Q: What does r2SCAN give for V_Si near the SiO₂/Si₀.₅Ge₀.₅(001) interface (Si₀.₅Ge₀.₅ pseudomorphic to Si) (0.9 Å into the Si0.5Ge0.5 from interface 1, at a site bonded to 1 Ge + 2 O + 1 Si) (remark: one site in one model; the defect moves or rebonds away from this site; not converged with the cell's size; the same calculation in HSE06 missed its lab check)?
A: The E(0/-1) − E_V, with E_V of Si₀.₅Ge₀.₅ is 0.38 eV.